Q: What does r2SCAN give for Si substitution for Ni at the (101) TB in MnP-type NiSi (most favourable site, one antisite defect per 1.01 nm²)?
A: The shortest Si-Ni interatomic distance around the antisite is 2.28 angstrom, the nearest-neighbour Si-Si distance of the antisite atom is 2.52 angstrom, the AIM charge of the Si antisite is 0.20 e and the site volume of the Si antisite atom by Voronoi analysis is 13.6 Å3.